| crystal | symmetry | system | theory | remark | highest Γ-point phonon frequency [cm-1] |
|---|---|---|---|---|---|
| BaV2As2O11 | R-3m | on the lattice of BaTa2As2O11 | r2SCAN | without LO-TO splitting | 899 |